Simulation summary

| formula | symmetry | system | method | remark | result |
|---|---|---|---|---|---|
| Mg2Ir3Zn3 | #38 | neutral v_Zn defect (12-fold site), cell size N_atoms = 24 | HSE | - | density of states within about 0.4 eV of the Fermi energy 0.482 states/eV per atom |
| RuCuAl | #216 | Rh_Ru defect, 1-in-8 replacement | r²SCAN | - | highest spin moment of any atom 0.129 Bohr magnetons |
| A15 Ta3Au | #223 | Ti_Au defect, 1-in-8 replacement | optB88-vdW | - | density of states within about 0.4 eV of the Fermi energy 1.032 states/eV per atom |
| TlCuBiCl6 | C2 | (100) surface, 10.4 Å film | r²SCAN | - | E_surf 0.17 J/m2 |
| TiCu2Ga | #225 | - | r²SCAN | - | a 5.963 Å; D_calc 7.666 g cm⁻³; average distance from each atom to its closest neighbor 2.582 Å; shortest interatomic distance 2.582 Å |
| Zr2Nb3Fe | #166 | - | PET-OMat-S (machine-learned potential) | - | bulk modulus 146 GPa |
| Nb3Mo2Ru | - | (010) thin film, ~14 Å slab cut parallel to {110} of the cubic parent structure, with Pt occupying the outermost Ru sites | GGA-PBEsol | doubtful | density of states within about 0.2 eV of the Fermi energy 0.748 states/eV per atom |
| CoAu3Al6 | #156 | - | r²SCAN | - | density of states within about 0.2 eV of the Fermi energy 0.185 states/eV per atom |